Computed values

compound, space group, case, functional, remark, result
Ti4Ru5Sn, P4/mmm, "(110) surface, 8.7 Å film", PET-OMat-S (machine-learned potential), -, E_surf 2.08 J/m^2
In2ZrCl6, No. 12, -, SOGGA, doubtful, hole effective mass (harmonic mean over directions) 0.894 m0
ZrVMn4, No. 216, "neutral vanadium-on-Mn antisite, 24-atom supercell, referenced to the pure elements", PET-OMat-S (machine-learned potential), -, formation enthalpy 0.02 eV
Na2AgPbCl6, No. 146, -, r2SCAN+SOC, -, electronic density of states near the Fermi level (within about 0.4 eV) 0.263 states/eV per atom
Ag5Al, -, "(10-10) film, about 9 Å thick ({11-20} on the underlying hexagonal axes), with Au for the outermost Ag", vdW-DF3-opt1, -, electron work function 5.13 eV
CrIr2Rh, No. 123, "neutral Ir-on-Cr antisite, supercell of 32 atoms", BEEF-vdW, -, electronic density of states near the Fermi level (within about 0.4 eV) 0.917 states/eV per atom; spin polarisation near the Fermi level 25.30 %; total magnetic moment per cell 9.502 μ_B; largest local magnetic moment (spin contribution) 1.964 μ_B
RuRhGa2, P4/mmm, "Au substituting for Rh, 1 in 8", PET-MAD-S 1.6 (machine-learned potential), -, energy of substitution 1.20 eV
Cu2Ru3O8, No. 12, "(1 0 0) surface, 9.4 Å thick", PBEsol, -, calculated band-gap energy 0.00 eV